DFT results

crystal & space group & functional & remark & barrier to splitting gaseous H2 in r2SCAN [eV] & transition-state energy for splitting H2 in r2SCAN [eV] \\
\hline
Ga4 Mg2 Y1 (010) surface & Immm & r2SCAN & on (010), next to Ga and Mg & 0.969 & 0.97 \\